gaseous ZnEt(OMe) (name: ethyl(methoxo)zinc) was studied in r2SCAN-D4//ωB97X-D3(BJ) (remark: not checked against measurements), where its vertical ionization energy equals 8.96 eV and its adiabatic ionization energy equals 8.80 eV.